When an O atom (bonded to 3 Ga at 1.84 to 1.91 Å) (the 2nd highest in coupling of 3 such) in In-Ga-Zn oxide (amorphous, 1:4:1 metal atomic ratio) (quenched, defect-free, sample ID 4) is calculated with r2SCAN meta-GGA (remark: such values missed their lab check; a learned potential made the glass), the ¹⁷O quadrupolar coupling constant C_Q is 6.05 MHz and the EFG asymmetry parameter η is 0.31.
We ran HSE06 on r2SCAN geometries on an O atom (bonded to 1 In, 1 Ga and 2 Zn; 2.67 Å from the defect) at an O vacancy (charge 0; the missing O was bonded to 1 In, 1 Ga and 2 Zn; nearest metals In at 1.6 Å, Ga at 1.9 Å, Zn at 2.1 Å, Zn at 2.1 Å and Zn at 3.5 Å) in In-Ga-Zn oxide (amorphous, 1:3:6 metal atomic ratio) (remark: such values missed their lab check; a learned potential made the glass) and found that its ¹⁷O quadrupolar coupling constant C_Q is -2.12 MHz.
When an O atom (bonded to 3 Ga and 1 Zn; 3.04 Å from the defect) at an O vacancy with one H 3.5 Å away (charge -1; as H on metal; the missing O was bonded to 1 In and 3 Zn; the metals nearest to the vacant site are In at 1.6 Å, In at 1.8 Å, Zn at 2.0 Å, Zn at 3.6 Å and In at 3.9 Å) in a-InGaZnO4 cooled at a rate of 270 × 10¹² K/s is calculated with HSE06 on r2SCAN geometries (remark: such values missed their lab check; a learned potential made the glass; metals trap two of the electrons, and in HSE06 such forms are almost never as stable as charge +1; includes a lasting rearrangement of the glass), the ¹⁷O quadrupolar coupling constant C_Q is -3.48 MHz.
When an O atom (bonded to 1 Ga and 3 Zn; 2.65 Å from the defect) at an O vacancy holding one H (charge +1; as H on metal; the missing O was bonded to 1 Ga and 3 Zn; nearest metals Ga at 1.9 Å, Zn at 2.0 Å, Zn at 2.5 Å, Zn at 2.6 Å and Zn at 3.5 Å) in amorphous Ga-Zn-O with Ga:Zn = 1:2 is calculated with LAK on r2SCAN geometries (remark: such values missed their lab check; a learned potential made the glass), the ¹⁷O quadrupolar coupling constant C_Q is 1.69 MHz.
We ran HSE06 on r2SCAN geometries on an O atom (bonded to 2 In and 2 Zn; 3.08 Å from the defect) at an O vacancy (charge 0; the missing O was bonded to 1 In and 3 Zn; nearest metals In at 1.9 Å, Zn at 2.0 Å, Zn at 2.3 Å, Zn at 2.4 Å and In at 2.9 Å) in amorphous In-Zn-O with In:Zn = 1:1 (remark: such values missed their lab check; a learned potential made the glass; it may ionize in a larger cell) and found that its ¹⁷O quadrupolar coupling constant C_Q is 3.13 MHz.
When an O atom (bonded to 4 In at 2.09 to 2.28 Å) in amorphous In-Ga-Zn oxide (In:Ga:Zn = 10:1:1) (defect-free, quenched sample 7) is calculated with HSE06 on r2SCAN geometries (remark: such values missed their lab check; a learned potential made the glass), the ¹⁷O quadrupolar coupling constant C_Q is 2.41 MHz.
We ran HSE06 on r2SCAN geometries on an O atom (bonded to 2 In and 2 Ga; 3.06 Å from the defect) at interstitial H (charge -1; as a hydroxyl; nearest metals Zn at 2.2 Å, In at 2.4 Å, In at 2.6 Å, In at 2.8 Å and Ga at 3.3 Å) in In-Ga-Zn oxide (amorphous, 2:3:1 metal atomic ratio) (remark: such values missed their lab check; a learned potential made the glass; metals trap two of the electrons, and in HSE06 such forms are almost never as stable as charge +1) and found that its ¹⁷O quadrupolar coupling constant C_Q is 3.47 MHz.
We ran r2SCAN meta-GGA on an O atom (bonded to 2 In and 2 Zn; to 1 In and 3 Zn without the defect; 2.92 Å from the defect) at interstitial H (charge -1; as a hydroxyl; nearest metals In at 2.5 Å, In at 2.6 Å, Zn at 2.6 Å, Zn at 2.7 Å and Zn at 2.7 Å) in In-Ga-Zn oxide (amorphous, 3:1:2 metal atomic ratio) (remark: such values missed their lab check; a learned potential made the glass; metals trap two of the electrons, and in HSE06 such forms are almost never as stable as charge +1; includes a lasting rearrangement of the glass) and found that its ¹⁷O quadrupolar coupling constant C_Q is -3.79 MHz and its EFG asymmetry parameter η is 0.62.
When an O atom (bonded to 1 In and 3 Zn; 3.56 Å from the defect) at an O vacancy (charge 0; the missing O was bonded to 2 In and 2 Zn; nearest metals In at 1.7 Å, Zn at 2.1 Å, Zn at 2.4 Å, In at 2.6 Å and Zn at 3.2 Å) in amorphous In-Zn-O with In:Zn = 1:2 is calculated with LAK on r2SCAN geometries (remark: such values missed their lab check; a learned potential made the glass; it may ionize in a larger cell), the ¹⁷O quadrupolar coupling constant C_Q is -2.03 MHz.
We ran HSE06 on r2SCAN geometries on an O atom (bonded to 3 In and 1 Ga; to 2 In and 1 Ga without the defect; 2.68 Å from the defect) at interstitial H (charge -1; as H on metal; nearest metals In at 1.7 Å, Ga at 2.6 Å, In at 2.8 Å, In at 3.0 Å and In at 3.4 Å) in amorphous In-Ga-O with In:Ga = 2:1 (remark: such values missed their lab check; a learned potential made the glass; usually not the lowest form at this charge; includes a lasting rearrangement of the glass) and found that its ¹⁷O quadrupolar coupling constant C_Q is 4.05 MHz.
We ran LAK on r2SCAN geometries on an O atom (neighbours Ga at 1.86 Å (which has 4 O), Ga at 1.87 Å (5 O), In at 2.05 Å (5 O); 3.35 Å from the defect) at an O vacancy (charge 0; the missing O was bonded to 1 In and 2 Ga; nearest metals Ga at 1.3 Å, Ga at 1.4 Å, In at 2.6 Å, Ga at 3.3 Å and In at 3.7 Å) in amorphous In-Ga oxide (In:Ga = 1:5) (remark: such values missed their lab check; a learned potential made the glass) and found that its ¹⁷O quadrupolar coupling constant C_Q is 5.43 MHz and its EFG asymmetry parameter η is 0.55.
We ran HSE06 on r2SCAN geometries on an O atom (bonded to 1 In, 1 Ga and 1 Zn at 1.80 to 2.10 Å) (the higher in coupling of 2 such) in amorphous In-Ga-Zn oxide (In:Ga:Zn = 1:1:2) (defect-free, quenched sample 8) (remark: such values missed their lab check; a learned potential made the glass) and found that its ¹⁷O quadrupolar coupling constant C_Q is 4.92 MHz.
When an O atom (bonded to 3 Ga and 1 Zn; 3.90 Å from the defect) at interstitial H (charge +1; as a hydroxyl; nearest metals Ga at 2.4 Å, Ga at 2.5 Å, Ga at 2.7 Å, Ga at 3.1 Å and Ga at 3.4 Å) in amorphous Ga-Zn oxide (Ga:Zn = 5:1) is calculated with LAK on r2SCAN geometries (remark: such values missed their lab check; a learned potential made the glass; includes a lasting rearrangement of the glass), the ¹⁷O quadrupolar coupling constant C_Q is 3.49 MHz.
We ran r2SCAN meta-GGA on an O atom (bonded to 1 Ga and 2 Zn at 1.84 to 1.99 Å) in amorphous Ga-Zn-O with Ga:Zn = 1:1 (quenched, defect-free, sample ID 7) (remark: such values missed their lab check; a learned potential made the glass) and found that its ¹⁷O quadrupolar coupling constant C_Q is 4.43 MHz and its EFG asymmetry parameter η is 0.24.
When an O atom (of a hydroxyl; neighbours In at 2.08 Å (which has 6 O), In at 2.29 Å (6 O), In at 2.51 Å (7 O); H at 0.982 Å; 0.98 Å from the defect) at interstitial H (charge +1; as a hydroxyl; nearest metals Zn at 2.5 Å, In at 2.5 Å, Ga at 2.7 Å, In at 2.7 Å and In at 2.9 Å) in In-Ga-Zn oxide (amorphous, 2:1:1 metal atomic ratio) is calculated with r2SCAN meta-GGA (remark: such values missed their lab check; a learned potential made the glass; includes a lasting rearrangement of the glass; the sign means little, as η is near 1), the ¹⁷O quadrupolar coupling constant C_Q is 5.25 MHz and the EFG asymmetry parameter η is 0.86.
When an O atom (bonded to 1 In, 1 Ga and 1 Zn; 3.30 Å from the defect) at interstitial H (charge +1; as a hydroxyl; nearest metals In at 2.7 Å, In at 2.8 Å, Zn at 2.8 Å, Zn at 2.8 Å and Ga at 3.1 Å) in In-Ga-Zn oxide (amorphous, 2:1:3 metal atomic ratio) is calculated with HSE06 on r2SCAN geometries (remark: such values missed their lab check; a learned potential made the glass; includes a lasting rearrangement of the glass), the ¹⁷O quadrupolar coupling constant C_Q is 5.22 MHz.
When an O atom (bonded to 2 Ga and 1 Zn; 2.76 Å from the defect) (the lower in coupling of 2 such) at an O vacancy holding one H (charge -1; as H on metal; the missing O was bonded to 2 Ga and 1 Zn; nearest metals Zn at 1.8 Å, Ga at 1.8 Å, Ga at 2.4 Å, Ga at 3.0 Å and Ga at 3.2 Å) in amorphous Ga-Zn-O with Ga:Zn = 2:1 is calculated with HSE06 on r2SCAN geometries (remark: such values missed their lab check; a learned potential made the glass; it may ionize in a larger cell; metals trap two of the electrons), the ¹⁷O quadrupolar coupling constant C_Q is 4.38 MHz.
When an O atom (bonded to 2 In and 2 Zn at 1.91 to 2.22 Å) in amorphous In-Zn-O with In:Zn = 1:3 (quenched, defect-free, sample ID 7) is calculated with r2SCAN meta-GGA (remark: such values missed their lab check; a learned potential made the glass), the ¹⁷O quadrupolar coupling constant C_Q is 3.90 MHz and the EFG asymmetry parameter η is 0.66.
When an O atom (bonded to 1 In, 1 Ga and 1 Zn; 3.67 Å from the defect) at interstitial H (charge -1; as H on metal; nearest metals In at 1.7 Å, Ga at 2.5 Å, Ga at 3.1 Å, Ga at 3.1 Å and In at 3.2 Å) in In-Ga-Zn oxide (amorphous, 1:2:1 metal atomic ratio) is calculated with r2SCAN meta-GGA (remark: such values missed their lab check; a learned potential made the glass; usually not the lowest form at this charge), the ¹⁷O quadrupolar coupling constant C_Q is -4.76 MHz and the EFG asymmetry parameter η is 0.78.
We ran r2SCAN meta-GGA on an O atom (bonded to 4 Ga; 3.65 Å from the defect) at interstitial H (charge -1; as a hydroxyl; nearest metals Ga at 2.5 Å, Ga at 2.6 Å, In at 2.9 Å, In at 3.1 Å and Ga at 3.3 Å) in amorphous In-Ga-O with In:Ga = 1:2 (remark: such values missed their lab check; a learned potential made the glass; it may ionize in a larger cell; metals trap two of the electrons, and in HSE06 such forms are almost never as stable as charge +1) and found that its ¹⁷O quadrupolar coupling constant C_Q is 3.09 MHz and its EFG asymmetry parameter η is 0.40.
We ran HSE06 on r2SCAN geometries on an O atom (bonded to 2 In and 1 Ga at 1.82 to 2.12 Å) in amorphous In-Ga oxide (In:Ga = 1:1) (defect-free, quenched sample 7) (remark: such values missed their lab check; a learned potential made the glass) and found that its ¹⁷O quadrupolar coupling constant C_Q is 4.97 MHz.
When an O atom (bonded to 4 In; 2.46 Å from the defect) at interstitial H (charge -1; as H on metal; nearest metals In at 1.9 Å, In at 2.0 Å, In at 2.9 Å, In at 3.3 Å and In at 3.4 Å) in a-In2O3 is calculated with r2SCAN meta-GGA (remark: such values missed their lab check; a learned potential made the glass; the structure isn't a minimum in HSE06; usually not the lowest form at this charge), the ¹⁷O quadrupolar coupling constant C_Q is 1.82 MHz and the EFG asymmetry parameter η is 0.70.
We ran r2SCAN meta-GGA on an O atom (bonded to 3 In and 1 Zn at 2.02 to 2.18 Å) in In-Ga-Zn oxide (amorphous, 2:1:2 metal atomic ratio) (quenched, defect-free, sample ID 7) (remark: such values missed their lab check; a learned potential made the glass) and found that its ¹⁷O quadrupolar coupling constant C_Q is 1.76 MHz and its EFG asymmetry parameter η is 0.10.
We ran LAK on r2SCAN geometries on an O atom (bonded to 2 In and 2 Zn; 3.10 Å from the defect) at an O vacancy (charge 0; the missing O was bonded to 1 Ga and 2 Zn; nearest metals Ga at 1.5 Å, Zn at 1.7 Å, Zn at 2.2 Å, Zn at 3.1 Å and Zn at 3.2 Å) in In-Ga-Zn oxide (amorphous, 1:1:4 metal atomic ratio) (remark: such values missed their lab check; a learned potential made the glass) and found that its ¹⁷O quadrupolar coupling constant C_Q is 1.72 MHz.
We ran LAK on r2SCAN geometries on an O atom (bonded to 1 In and 2 Zn; 3.44 Å from the defect) at interstitial H (charge -1; as a hydroxyl; nearest metals Ga at 2.6 Å, Ga at 2.7 Å, In at 2.7 Å, In at 2.8 Å and In at 3.2 Å) in In-Ga-Zn oxide (amorphous, 3:1:1 metal atomic ratio) (remark: such values missed their lab check; a learned potential made the glass; metals trap two of the electrons, and in HSE06 such forms are almost never as stable as charge +1) and found that its ¹⁷O quadrupolar coupling constant C_Q is 4.66 MHz.
We ran r2SCAN meta-GGA on an O atom (bonded to 3 In and 1 Zn; 3.05 Å from the defect) at interstitial H (charge -1; as a hydroxyl; nearest metals Zn at 2.6 Å, Zn at 2.6 Å, In at 2.6 Å, In at 2.6 Å and Ga at 2.7 Å) in amorphous In-Ga-Zn oxide (In:Ga:Zn = 5:1:3) (remark: such values missed their lab check; a learned potential made the glass; metals trap two of the electrons, and in HSE06 such forms are almost never as stable as charge +1; includes a lasting rearrangement of the glass) and found that its ¹⁷O quadrupolar coupling constant C_Q is -2.06 MHz and its EFG asymmetry parameter η is 0.26.
When an O atom (bonded to 1 In and 2 Ga at 1.82 to 2.11 Å) in amorphous In-Ga-Zn oxide (In:Ga:Zn = 1:3:2) (defect-free, quenched sample 6) is calculated with r2SCAN meta-GGA (remark: such values missed their lab check; a learned potential made the glass), the ¹⁷O quadrupolar coupling constant C_Q is 4.23 MHz and the EFG asymmetry parameter η is 0.30.
We ran r2SCAN meta-GGA on an O atom (bonded to 3 Ga; 2.65 Å from the defect) at an O vacancy holding one H (charge +1; as H on metal; the missing O was bonded to 3 Ga; nearest metals Ga at 1.9 Å, Ga at 2.0 Å, Ga at 2.4 Å, Ga at 2.8 Å and Ga at 3.6 Å) in amorphous Ga2O3 (remark: such values missed their lab check; a learned potential made the glass) and found that its ¹⁷O quadrupolar coupling constant C_Q is 6.03 MHz and its EFG asymmetry parameter η is 0.14.
We ran r2SCAN meta-GGA on an O atom (bonded to 1 In and 3 Zn; 3.08 Å from the defect) at an O vacancy (charge 0; the missing O was bonded to 3 In and 1 Zn; nearest metals Zn at 1.6 Å, In at 2.1 Å, In at 2.3 Å, In at 2.8 Å and In at 2.9 Å) in In-Ga-Zn oxide (amorphous, 5:1:6 metal atomic ratio) (remark: such values missed their lab check; a learned potential made the glass) and found that its ¹⁷O quadrupolar coupling constant C_Q is -2.63 MHz and its EFG asymmetry parameter η is 0.52.
We ran HSE06 on r2SCAN geometries on an O atom (bonded to 3 In and 1 Zn at 2.00 to 2.27 Å) in In-Ga-Zn oxide (amorphous, 3:2:1 metal atomic ratio) (quenched, defect-free, sample ID 7) (remark: such values missed their lab check; a learned potential made the glass; the sign means little, as η is near 1) and found that its ¹⁷O quadrupolar coupling constant C_Q is -1.56 MHz.
When an O atom (bonded to 2 In and 2 Zn at 1.94 to 2.24 Å) (the lower in coupling of 2 such) in amorphous In-Zn-O with In:Zn = 2:1 (quenched, defect-free, sample ID 7) is calculated with HSE06 on r2SCAN geometries (remark: such values missed their lab check; a learned potential made the glass), the ¹⁷O quadrupolar coupling constant C_Q is -2.49 MHz.
We ran r2SCAN meta-GGA on an O atom (bonded to 1 In and 3 Zn; 3.73 Å from the defect) at interstitial H (charge -1; as H on metal; nearest metals Zn at 1.7 Å, Zn at 1.7 Å, Zn at 1.9 Å, Zn at 3.1 Å and Zn at 3.2 Å) in amorphous In-Zn-O with In:Zn = 1:5 (remark: such values missed their lab check; a learned potential made the glass; usually not the lowest form at this charge; the sign means little, as η is near 1) and found that its ¹⁷O quadrupolar coupling constant C_Q is 0.96 MHz and its EFG asymmetry parameter η is 1.